crystal; symmetry; system; method; remark; result
ordered WGe0.5Si1.5; Aem2; -; PBEsol; -; electronic DOS in a window of about ±0.4 eV centered on the Fermi energy 0.149 states/eV per atom
WS2; P2_1/c; -3% uniaxial strain along [001], other dimensions held; GFN1-xTB (tight binding); -; "electronic DOS in a window of about ±0.4 eV centered on the Fermi energy 0.203 states/eV per atom; energy relative to the unstrained structure 9.878 meV per atom; uniaxial stress (tension positive) -6.801 GPa"
NbVReWS8; Pmm2; -; PBE+D3(BJ); -; electronic DOS in a window of about ±0.4 eV centered on the Fermi energy 0.519 states/eV per atom
Au2CuSn3; P-3m1; -1% uniaxial strain along [1-100]; r2SCAN; -; electronic DOS in a window of about ±0.4 eV centered on the Fermi energy 0.323 states/eV per atom
Au10InBi; C2; -; PBE; -; electronic DOS in a window of about ±0.4 eV centered on the Fermi energy 0.297 states/eV per atom
Hf3Ta2Se8Te2; P3m1; at 1.5 GPa; PBE+D3(BJ); -; electronic DOS in a window of about ±0.4 eV centered on the Fermi energy 0.387 states/eV per atom
ZrFe4Al8; I4/mmm; spins alternating (110) planes; LAK; -; "electronic DOS in a window of about ±0.4 eV centered on the Fermi energy 0.431 states/eV per atom; maximum site-projected spin moment 2.162 μB"
RuIr3O8; C2/m; +1.5% shear strain between [001] and [100]; r2SCAN; -; "electronic DOS in a window of about ±0.4 eV centered on the Fermi energy 0.458 states/eV per atom; energy relative to the unstrained structure 1.651 meV per atom; shear stress σs 3.367 GPa"
ordered Ta0.5Nb0.5N; Cm; -; PBEsol; -; electronic DOS in a window of about ±0.4 eV centered on the Fermi energy 0.132 states/eV per atom
Hf2ZrNbO8; Pmm2; -1.2% uniaxial strain along [001]; PBEsol; doubtful; electronic DOS in a window of about ±0.4 eV centered on the Fermi energy 0.253 states/eV per atom
PdSe; P4_2/m; -; r2SCAN; -; electronic DOS in a window of about ±0.4 eV centered on the Fermi energy 0.159 states/eV per atom
Au2V3S6Te; P-62m; -; vdW-DF-cx; doubtful: the average over energy may be far from the value at the Fermi level itself, and can even change the other way; electronic DOS in a window of about ±0.4 eV centered on the Fermi energy 0.426 states/eV per atom
NbMoAl10; R-3; -1% uniaxial strain along [0001]; r2SCAN; -; electronic DOS in a window of about ±0.4 eV centered on the Fermi energy 0.197 states/eV per atom
Fe3Co2Pd7; P-4m2; -; PBEsol; -; "electronic DOS in a window of about ±0.4 eV centered on the Fermi energy 0.822 states/eV per atom; spin polarisation near the Fermi level -54.93 %; maximum site-projected spin moment 3.100 μB"
HfTiNbN3; Cmmm; -; PBE; -; electronic DOS in a window of about ±0.4 eV centered on the Fermi energy 0.443 states/eV per atom
Pt3Pd5Ge8; Pm; -; PBE; -; electronic DOS in a window of about ±0.4 eV centered on the Fermi energy 0.308 states/eV per atom